{"formula": "HI* + Cl* → HCl* + I* on Ru(0001) predosed to 5.9 Cl per nm²", "case": "1.02 nm² cell", "xc": "optB88-vdW//rev-vdW-DF2", "remark": "the same calculation in rev-vdW-DF2 missed its lab check on clean surfaces' barriers; the barrier may be too low, as DFT didn't follow the whole path; DFT didn't follow the whole path", "activation barrier with respect to the separately adsorbed reactants [eV]": 0.66, "reverse barrier referenced to the products adsorbed separately [eV]": 1.16}
{"formula": "reaction Rh(EtCp)(chd)* + O* → Rh(cyclo[CH2CHCHCHCHCH])(EtCp)* + OH* on Rh(100)", "case": "chd: 1,3-cyclohexadiene", "xc": "r2SCAN+rVV10//rev-vdW-DF2", "remark": "the same calculation in rev-vdW-DF2 missed its lab check", "activation barrier with respect to the separately adsorbed reactants [eV]": 1.76}